| compound | space group | method | result |
|---|---|---|---|
| K4HfTe3Br2 | Cmcm | r²SCAN | high-frequency dielectric constant ε∞ 5.30 |
| AuICl4 | C2/m | HSE | theoretical energy band gap 1.5 eV |
| α-PbSnF4 | P4/nmm | DD-r2SCANH with spin-orbit coupling | minimum direct energy gap less the fundamental gap with the dielectric-dependent hybrid DD-r²SCANH 0.08 eV |
| Cs2K2Nb4S11 | C2 | r2SCANh | volume 29 A^3/atom |